Task: estimate the r²SCAN+D3(BJ) result for Ag2N2C2SO [Pm] (remark: doubtful: the cell and its end members may not have kept one structure).
Answer: enthalpy of mixing ΔH_mix from the P21/m end members AgNCO and AgNCS 33.05 meV per atom